The band of the torsion of OH bonded to Hf (one mode per cell) at the reacting site before the step O-H* + O-MoO2Cl* → (O)2MoO2* + HCl (earlier: MoO2Cl2 binds at O-H and loses Cl as HCl) on hydroxylated monoclinic HfO$_2$(-111) with terminal and bridging OH densities of 2.3 and 2.3 nm⁻² respectively (1.3 nm² per periodic cell) was studied in GGA-PBEsol (remark: not checked against measurements; other bonds also changed, which the equation doesn't show), where its out-of-plane IR intensity per cell equals 32 km/mol.

Within GGA-PBEsol, the band of the bend of OH bonded to Ga and In (the highest in wavenumber of 4 such; one mode per cell) at the reacting site before the step O-SiH2(NEt2)* + H2O → O-SiH2(OH)* + HNEt2 (earlier: SiH2(NEt2)2 binds at O-H and loses NEt2 as HNEt2) on InGaZnO$_4$ (amorphous, surface OH: 6.9 nm⁻²) (1.2 nm² per periodic cell) (remark: not checked against measurements; one small patch, and a learned potential made the glass) is found to have an out-of-plane IR intensity per cell of 17 km/mol.

The band of the O-H stretch of OH bonded to Si (2 modes per cell) at the reacting site after the step O-SiMe3* + WF6 → O-WF5* + SiMe3F (earlier: SiMe3(NMe2) binds at O-H and loses NMe2 as HNMe2) on α-cristobalite SiO2(101) with 4.9 single silanols per nm² (1.6 nm² cell) was studied in r2SCAN+rVV10 (remark: not checked against measurements; the product may have lower forms), where its out-of-plane IR intensity per cell equals 62 km/mol.

The band of the in-plane vibration of H bonded to three Ir (the higher in wavenumber of 2 such; one mode per cell) at the reacting site before the step F* + H* → HF (earlier: HF dissociates at a bond to H) on bare Ir(111) (1.0 nm² cell) was studied in GGA-PBEsol (remark: not checked against measurements), where its out-of-plane IR intensity per cell equals 0.1 km/mol.

Within GGA-PBEsol, the band of the Al-O stretch of O bonded to three Al and Hf (mixed with the antisymmetric Al-O stretch of O bonded to three Al and Hf; Hf-O stretch of O bonded to three Al and Hf; one mode per cell) at the reacting site after the step HfCl4 → HfCl3* + Cl* on adsorbate-free (0001) surface of the α polymorph of Al$_2$O$_3$ (1.4 nm² per periodic cell) (remark: not checked against measurements; other bonds also changed, which the equation doesn't show; the product may have lower forms) is found to have an out-of-plane IR intensity per cell of 65 km/mol.

Within r2SCAN+rVV10, the band of the antisymmetric Si-N stretch of N bonded to Hf and two Si (one mode per cell) at the reacting site after the step N-H* + HfI4 → N-HfI3* + HI on β-Si$_3$N$_4$(0001) with NH$_2$ and NH coverages of 6.0 and 6.0 nm⁻² (1.5 nm² per periodic cell) (remark: not checked against measurements; the product may have lower forms) is found to have an out-of-plane IR intensity per cell of 55 km/mol.

Within GGA-PBEsol, the band of the bend of SH bonded to Hf and Zn (the 4th highest in wavenumber of 4 such; one mode per cell) at the reacting site after the step S-H* + HfCl4 → S-HfCl3* + HCl on zinc-blende ZnS(110) with 1 ML of H$_2$S (one per surface Zn), one-third dissociated into SH and H (1.2 nm² per periodic cell) (remark: not checked against measurements; the product may have lower forms; less sure, as it couples to atoms that were held) is found to have an out-of-plane IR intensity per cell of 0.8 km/mol.

Within r2SCAN+rVV10, the band of the symmetric Si-B stretch of BH2 bonded to two Si (one mode per cell) at the reacting site after the step B2H6(g) → BH3* + BH3(g) (at the two atoms of one dimer (bare Si and bare Si)) on Si (001) (2×1 phase, H-capped elsewhere) (2.4 nm² per periodic cell) (remark: not checked against measurements; the product may have lower forms) is found to have an out-of-plane IR intensity per cell of 0.2 km/mol.

Within r2SCAN+rVV10, the band of the P-H stretch of PH bonded to Ga, In and P (one mode per cell) at the reacting site before the step Zn(CH3)2(g) + H* → ZnCH3* + CH4(g) (at a surface P atom; with one H on each dimer) on H-covered In$_{0.5}$Ga$_{0.5}$P(001) (2×2) (1.3 nm² per periodic cell) (remark: not checked against measurements) is found to have an out-of-plane IR intensity per cell of 1.8 km/mol.

Within r2SCAN+rVV10, the band of the up-and-down vibration of H bonded to three Rh (one mode per cell) at the reacting site before the step Br* + H* → HBr (earlier: HBr dissociates at a bond to H) on bare Rh(111) surface (1.0 nm² per periodic cell) (remark: not checked against measurements) is found to have an out-of-plane IR intensity per cell of 0.4 km/mol.

The band of the Al-N stretch of N bonded to Al and two C (mixed with the symmetric N-C stretch of CH3 bonded to N; one mode per cell) at the reacting site after the step SiMe3(NMe2) → SiMe3* + NMe2* on bare AlN(10-10) (0.9 nm² per periodic cell) was studied in GGA-PBEsol (remark: not checked against measurements; the product may have lower forms), where its out-of-plane IR intensity per cell equals 0.8 km/mol.

The band of the bend of OH bonded to Ta (the 3rd highest in wavenumber of 3 such; one mode per cell) on Ta$_2$O$_5$ (amorphous, surface OH: 4.7 nm⁻²) (1.3 nm² per periodic cell) was studied in GGA-PBEsol (remark: not checked against measurements; one small patch, and a learned potential made the glass; less sure, as it couples to atoms that were held), where its out-of-plane IR intensity per cell equals 93 km/mol.

Within GGA-PBEsol, the band of the Si-O stretch of OH bonded to Si (mixed with the bend of OH bonded to Si; motion of the slab's own bonds; the lower in wavenumber of 2 such; 3 modes per cell) at the reacting site before the step O-H* + HfCl4 → O-HfCl3* + HCl on Si$_{0.5}$Ge$_{0.5}$(100) dimer row with OH on Si and H on Ge in every dimer, alternating side to side (1.2 nm² per periodic cell) (remark: not checked against measurements; one random arrangement of the alloy; rough, from few k-points) is found to have an IR band intensity per simulation cell (sum over both field directions parallel to the surface) of 420 km/mol.

The band of the symmetric C-H stretch of CH3 bonded to C (3 modes per cell) at the reacting site after the step Ge-H* + Hf(NEtMe)4 → Ge-Hf(NEtMe)3* + HNEtMe on Ge(100)-(2×1):H with one H bonded to each Ge of every dimer (1.3 nm² per periodic cell) was studied in r2SCAN+rVV10 (remark: not checked against measurements; the product may have lower forms), where its out-of-plane IR intensity per cell equals 50 km/mol.

The band of the symmetric Ru-C stretch of CH3 bonded to three Ru (one mode per cell) at the reacting site before the step Me* + H* → CH4 (earlier: CH4 dissociates at a bond to H) on bare Ru(0001) surface (1.0 nm² per periodic cell) was studied in r2SCAN+rVV10 (remark: not checked against measurements), where its out-of-plane IR intensity per cell equals 0.4 km/mol.

Within rev-vdW-DF2, the band of the Zn-C stretch of CH2 bonded to C and Zn (one mode per cell) at the reacting site after the step ZnEt2 → ZnEt* + Et* on bare Mo(110) surface (1.1 nm² per periodic cell) (remark: not checked against measurements; the product may have lower forms) is found to have an out-of-plane IR intensity per cell of 5.1 km/mol.

Within GGA-PBEsol, the band of the antisymmetric C-H stretch of CH3 bonded to Si (6 modes per cell) at the reacting site after the step SiMe3(NMe2) → SiMe3* + NMe2* on bare Cu(110) (1.1 nm² cell) (remark: not checked against measurements; the product may have lower forms) is found to have an out-of-plane IR intensity per cell of 13 km/mol.

Within rev-vdW-DF2, the band of the S-C stretch of CH2 bonded to C and S (one mode per cell) at the reacting site after the step EtSH → SEt* + H* (EtSH dissociates at a bond to H) on bare Co(0001) surface (0.8 nm² per periodic cell) (remark: not checked against measurements; the product may have lower forms) is found to have an out-of-plane IR intensity per cell of 0.0 km/mol.